Relaxed structures from a DFT study of Au at the Σ13 (510)[001] symmetric tilt grain boundary in bcc Mo

They can include metastable forms and reference structures, such as a clean host or a free molecule. Learned potentials proposed many of the starting structures, and made any amorphous part.

A slab (1 Au and 125 Mo atoms), relaxed in r2SCAN with the first 18 atoms held:
126
Lattice="4.7262 8.0329 0 -4.7262 8.0329 0 0 0 38.15" pbc="T T F"
Mo -0.001 0.581 16.855
Mo -1.576 8.614 16.855
Mo 1.574 8.614 16.855
Mo -0.001 3.778 17.191
Mo -1.576 11.811 17.191
Mo 1.574 11.811 17.191
Mo -3.152 6.834 18.464
Mo -0.001 6.834 18.464
Mo 3.15 6.834 18.464
Mo -3.152 9.975 18.459
Mo -0.001 9.975 18.459
Mo 3.15 9.975 18.459
Mo -0.001 3.777 19.731
Mo -1.576 11.81 19.731
Mo 1.574 11.81 19.731
Mo -0.001 0.579 20.065
Mo -1.576 8.612 20.065
Mo 1.574 8.612 20.065
Mo -1.577 4.217 6.505
Mo 1.574 4.218 6.505
Mo -0.001 12.251 6.505
Mo -1.576 7.396 7.108
Mo 1.574 7.393 7.108
Mo -0.002 15.428 7.108
Mo -0.001 2.526 7.527
Mo -1.577 10.559 7.527
Mo 1.574 10.559 7.527
Mo -3.152 5.577 8.118
Mo -0.001 5.577 8.118
Mo 3.15 5.577 8.119
Mo -3.152 8.632 8.733
Mo -0.001 8.632 8.733
Mo 3.15 8.632 8.733
Mo -1.577 3.689 9.407
Mo 1.574 3.689 9.407
Mo -0.001 11.722 9.407
Mo -1.577 6.793 10.054
Mo 1.574 6.793 10.054
Mo -0.001 14.826 10.054
Mo -0.001 1.839 10.616
Mo -1.577 9.871 10.616
Mo 1.574 9.872 10.616
Mo -0.001 4.946 11.225
Mo -1.577 12.979 11.225
Mo 1.574 12.979 11.225
Mo -3.152 8.028 11.87
Mo -0.001 8.027 11.87
Mo 3.15 8.027 11.87
Mo -1.577 3.086 12.464
Mo 1.574 3.087 12.464
Mo -0.001 11.119 12.464
Mo -1.577 6.18 13.14
Mo 1.574 6.18 13.14
Mo -0.001 14.213 13.14
Mo -0.001 1.226 13.718
Mo -1.577 9.26 13.718
Mo 1.574 9.26 13.719
Mo -0.001 4.348 14.279
Mo -1.577 12.382 14.279
Mo 1.574 12.382 14.279
Mo -3.152 7.411 15.007
Mo -0.001 7.411 15.007
Mo 3.15 7.411 15.007
Mo -3.152 10.495 15.478
Mo -0.001 10.495 15.479
Mo 3.15 10.495 15.478
Mo -1.576 5.631 16.269
Mo 1.574 5.631 16.269
Mo -0.001 13.665 16.269
Mo -1.576 5.63 20.657
Mo 1.574 5.63 20.657
Mo -0.001 13.664 20.654
Mo -3.152 10.499 21.437
Mo -0.001 10.498 21.436
Mo 3.15 10.499 21.437
Mo -3.152 7.411 21.913
Mo -0.001 7.409 21.907
Mo 3.15 7.411 21.913
Mo -0.001 4.349 22.644
Mo -1.576 12.383 22.639
Mo 1.574 12.383 22.639
Mo -0.001 1.226 23.192
Mo -1.577 9.26 23.201
Mo 1.575 9.26 23.201
Mo -1.576 6.184 23.799
Mo 1.574 6.184 23.799
Mo -0.001 14.218 23.792
Mo -1.576 3.096 24.461
Mo 1.574 3.096 24.461
Mo -0.001 11.131 24.46
Mo -3.152 8.029 25.039
Mo -0.001 8.028 25.028
Mo 3.15 8.029 25.039
Mo -0.001 4.954 25.698
Mo -1.577 12.979 25.681
Mo 1.574 12.979 25.681
Mo -0.001 1.861 26.288
Mo -1.574 9.881 26.302
Mo 1.572 9.881 26.302
Mo -1.571 6.795 26.924
Mo 1.568 6.795 26.924
Mo -0.001 14.836 26.917
Mo -1.577 3.709 27.53
Mo 1.575 3.709 27.53
Mo -0.001 11.736 27.537
Mo -0.001 8.638 28.099
Mo -3.157 8.66 28.105
Mo 3.155 8.66 28.105
Mo -3.153 5.543 28.75
Mo 3.151 5.543 28.75
Mo -0.001 5.543 28.795
Mo -0.001 2.459 29.424
Mo -1.561 10.489 29.419
Mo 1.558 10.489 29.419
Mo -1.611 7.475 30.024
Mo 1.608 7.475 30.024
Mo -0.001 15.445 30.058
Mo -1.659 4.334 30.553
Mo 1.656 4.334 30.553
Mo -0.001 12.423 30.619
Mo -3.189 9.274 31.044
Mo 3.187 9.274 31.045
Mo -0.001 9.171 31.071
Mo -3.11 6.087 31.657
Mo 3.108 6.087 31.657
Au -0.002 6.191 31.871

A slab (1 Au and 126 Mo atoms), relaxed in r2SCAN with the first 18 atoms held:
127
Lattice="4.7262 8.0329 0 -4.7262 8.0329 0 0 0 38.15" pbc="T T F"
Mo -0.001 0.581 16.855
Mo -1.576 8.614 16.855
Mo 1.574 8.614 16.855
Mo -0.001 3.778 17.191
Mo -1.576 11.811 17.191
Mo 1.574 11.811 17.191
Mo -3.152 6.834 18.464
Mo -0.001 6.834 18.464
Mo 3.15 6.834 18.464
Mo -3.152 9.975 18.459
Mo -0.001 9.975 18.459
Mo 3.15 9.975 18.459
Mo -0.001 3.777 19.731
Mo -1.576 11.81 19.731
Mo 1.574 11.81 19.731
Mo -0.001 0.579 20.065
Mo -1.576 8.612 20.065
Mo 1.574 8.612 20.065
Mo -1.577 4.218 6.506
Mo 1.574 4.219 6.506
Mo -0.002 12.251 6.506
Mo -1.576 7.397 7.109
Mo 1.574 7.393 7.108
Mo -0.003 15.429 7.108
Mo -0.002 2.527 7.528
Mo -1.577 10.56 7.528
Mo 1.574 10.56 7.527
Mo -3.152 5.578 8.119
Mo -0.002 5.578 8.119
Mo 3.149 5.578 8.119
Mo -3.152 8.633 8.734
Mo -0.001 8.633 8.734
Mo 3.15 8.633 8.734
Mo -1.577 3.69 9.407
Mo 1.574 3.69 9.407
Mo -0.001 11.723 9.407
Mo -1.577 6.794 10.054
Mo 1.574 6.794 10.055
Mo -0.001 14.827 10.054
Mo -0.001 1.839 10.616
Mo -1.577 9.872 10.616
Mo 1.574 9.872 10.616
Mo -0.001 4.947 11.226
Mo -1.577 12.979 11.226
Mo 1.574 12.98 11.226
Mo -3.152 8.028 11.87
Mo -0.001 8.028 11.87
Mo 3.15 8.028 11.87
Mo -1.577 3.087 12.464
Mo 1.574 3.087 12.464
Mo -0.001 11.12 12.464
Mo -1.577 6.18 13.14
Mo 1.574 6.18 13.14
Mo -0.001 14.213 13.141
Mo -0.001 1.227 13.719
Mo -1.577 9.26 13.719
Mo 1.574 9.26 13.719
Mo -0.001 4.349 14.28
Mo -1.577 12.382 14.28
Mo 1.574 12.382 14.28
Mo -3.152 7.411 15.007
Mo -0.001 7.412 15.007
Mo 3.15 7.411 15.007
Mo -3.152 10.495 15.478
Mo -0.001 10.495 15.478
Mo 3.15 10.495 15.478
Mo -1.576 5.632 16.269
Mo 1.574 5.632 16.269
Mo -0.001 13.665 16.269
Mo -1.576 5.631 20.655
Mo 1.574 5.631 20.655
Mo -0.001 13.664 20.658
Mo -3.152 10.5 21.437
Mo -0.001 10.498 21.437
Mo 3.15 10.5 21.437
Mo -3.152 7.413 21.91
Mo -0.001 7.412 21.91
Mo 3.15 7.413 21.91
Mo -0.001 4.35 22.642
Mo -1.577 12.383 22.639
Mo 1.574 12.383 22.639
Mo -0.001 1.229 23.201
Mo -1.577 9.262 23.199
Mo 1.575 9.262 23.199
Mo -1.577 6.185 23.794
Mo 1.574 6.185 23.794
Mo -0.001 14.218 23.796
Mo -1.576 3.099 24.466
Mo 1.573 3.099 24.466
Mo -0.002 11.132 24.463
Mo -3.152 8.033 25.038
Mo -0.001 8.031 25.033
Mo 3.149 8.033 25.038
Mo -0.002 4.95 25.684
Mo -1.577 12.983 25.676
Mo 1.574 12.983 25.676
Mo -0.002 1.862 26.307
Mo -1.578 9.892 26.301
Mo 1.574 9.892 26.301
Mo -1.575 6.799 26.908
Mo 1.571 6.799 26.909
Mo -0.002 14.838 26.908
Mo -0.002 11.738 27.539
Mo -1.58 3.706 27.555
Mo 1.577 3.706 27.555
Mo -3.149 8.659 28.113
Mo -0.002 8.653 28.102
Mo 3.146 8.659 28.113
Mo -3.159 5.559 28.733
Mo 3.156 5.559 28.733
Mo -0.002 5.547 28.752
Mo -0.002 2.448 29.423
Mo -1.574 10.492 29.434
Mo 1.57 10.492 29.434
Mo -1.566 7.433 30.023
Mo 1.562 7.433 30.024
Mo -0.002 15.484 30.02
Mo -1.626 4.433 30.641
Mo 1.623 4.433 30.641
Mo -0.002 12.44 30.608
Mo -3.125 9.22 31.086
Mo -0.003 9.213 31.054
Mo 3.12 9.223 31.086
Mo -0.002 6.048 31.685
Mo -3.165 6.115 31.655
Mo 3.161 6.114 31.655
Au -0.001 3.095 32.394
